DFT results

## amorphous SiO2 with a surface OH density of 4.1 nm⁻², band of the Si-O stretch of OH bonded to Si (mixed with the motion of the slab's own bonds; the 2nd highest in wavenumber of 3 such; 3 modes per cell) at the reacting site after the step O-H* + O-Ru(C5H5)* → (O)2Ru* + CpH (earlier: RuCp2 binds at O-H and loses Cp as CpH), supercell cross-section 1.5 nm²
r2SCAN+rVV10 results
remark: such values missed their lab check in r2SCAN+rVV10; one small patch, and a learned potential made the glass; the product may have lower forms
intensity-weighted mean harmonic frequency: 963 cm⁻¹
harmonic frequency ω of the deuterated analog (D for H): 943 cm⁻¹

## hydroxylated monoclinic HfO2(-111) slab carrying 2.3 bridging and 2.3 terminal OH groups per square nanometer, loss peak (mostly the O-H stretch of OH bonded to Hf) in the infrared difference spectrum (after less before, reacting groups only, field normal to the surface, 20 cm-1 line width) of the step O-H* + ZrCl4 → O-ZrCl3* + HCl, supercell cross-section 1.3 nm²
r2SCAN+rVV10 results
remark: such values missed their lab check in r2SCAN+rVV10; the product may have lower forms
harmonic vibrational wavenumber ν̃: 3811 cm⁻¹

## hydroxylated m-ZrO2(001) surface at a bridging OH coverage of 7.5 nm⁻², band of the bend of OH bonded to two Zr (the 3rd highest in wavenumber of 4 such; 3 modes per cell) at the reacting site after the step O-H* + MoO2Cl2 → O-MoO2Cl* + HCl, supercell cross-section 1.1 nm²
r2SCAN+rVV10 results
remark: such values missed their lab check in r2SCAN+rVV10; the product may have lower forms
intensity-weighted mean harmonic frequency: 731 cm⁻¹
harmonic frequency ω of the deuterated analog (D for H): 556 cm⁻¹

## AlAs (aluminum arsenide), V_Al–H_i center, charge -2, C3v symmetry, local vibrational mode: the 2nd highest of 2, a bend or wag of H across its bond to As, 2-fold degenerate
DFT (r2SCAN) results
ω_harm: 532 cm⁻¹
vibrational wavenumber in the harmonic approximation using a cell with 64 sites and a single k point: 517 cm⁻¹

## 4H-SiC (space group P63mc), C on Si's site next to Sc on Si's site, 4H polytype, charge -1, C1 symmetry, local vibrational mode: the highest of 5, mostly of atoms other than the defect's C, in a phonon gap
RPBE at r2SCAN's lattice results
remark: its lab check passed, but had no case like this
vibrational wavenumber in the harmonic approximation using a cell with 96 sites and a single k point: 717 cm⁻¹

## Ru(0001) with no preadsorbed species, gain peak (mostly the symmetric C-H stretch of CH2 bonded to N and Ru) in the infrared difference spectrum (after less before, reacting groups only, field normal to the surface, 20 cm-1 line width) of the step NMe2* → MeN=CH2* + H* (earlier: NMe2 is adsorbed alone), supercell cross-section 1.0 nm²
r2SCAN+rVV10 results
remark: such values missed their lab check in r2SCAN+rVV10; the product may have lower forms
harmonic vibrational wavenumber ν̃: 2935 cm⁻¹

## Mo(110) with no preadsorbed species, band of the antisymmetric N-C stretch of CH bonded to two C and N (mixed with the rock of CH3 bonded to C; C-C stretch of CH3 bonded to C; one mode per cell) at the reacting site after the step SiH3(NiPr2) → SiH3* + NiPr2*, supercell cross-section 1.1 nm²
DFT (PBEsol) results
remark: such values missed their lab check in r2SCAN+rVV10; the product may have lower forms
harmonic vibrational wavenumber ν̃: 931 cm⁻¹

## (NH2 + H)/GaN(10-10) at full coverage (one NH2 atop each surface Ga, one H atop each surface N), gain peak (mostly the symmetric C-H stretch of CH3 bonded to Si) in the infrared difference spectrum (after less before, reacting groups only, field normal to the surface, 20 cm-1 line width) of the step N-H* + SiMe3(NMe2) → N-SiMe3* + HNMe2, supercell cross-section 1.0 nm²
r2SCAN+rVV10 results
remark: the product may have lower forms
harmonic vibrational wavenumber ν̃: 3002 cm⁻¹

## amorphous InGaZnO4 with a surface OH density of 6.9 nm⁻², band of the torsion of OH bonded to Ga (one mode per cell) at the reacting site before the step O-H* + MoO2Cl2 → O-MoO2Cl* + HCl, supercell cross-section 1.2 nm²
DFT (PBEsol) results
remark: such values missed their lab check in r2SCAN+rVV10; one small patch, and a learned potential made the glass
harmonic vibrational wavenumber ν̃: 576 cm⁻¹

## hydroxylated α-Al2O3(0001) with a bridging OH density of 15.3 nm⁻², band of the symmetric Hf-O stretch of O bonded to two Al and Hf (mixed with the Al-O stretch of O bonded to two Al and Hf; skeletal bend at Al bonded to six O; one mode per cell) at the reacting site after the step O-H* + O-Hf(OH)3* → (O)2Hf(OH)2* + H2O (earlier: HfCl4 binds at O-H and loses Cl as HCl, then H2O replaces the grafted group's Cl with OH, releasing HCl (three times)), supercell cross-section 1.4 nm²
rev-vdW-DF2 results
remark: such values missed their lab check in r2SCAN+rVV10; the product may have lower forms
harmonic vibrational wavenumber ν̃: 836 cm⁻¹

## Rh(111) with no preadsorbed species, band of the antisymmetric deformation of CH3 bonded to C (the higher in wavenumber of 2 such; 3 modes per cell) at the reacting site after the step ZnEt2 → ZnEt* + Et*, supercell cross-section 1.0 nm²
rev-vdW-DF2 results
remark: such values missed their lab check in r2SCAN+rVV10; the product may have lower forms
intensity-weighted mean harmonic frequency: 1430 cm⁻¹

## zinc-blende InP (space group F-43m), C on P's site next to Si on In's site, charge 0, C3v symmetry, local vibrational mode: the 2nd highest of 6 found about its light atoms, 2-fold degenerate
PBEsol at r2SCAN's lattice results
remark: further local modes may be missing
vibrational wavenumber in the harmonic approximation using a cell with 64 sites and a single k point: 475 cm⁻¹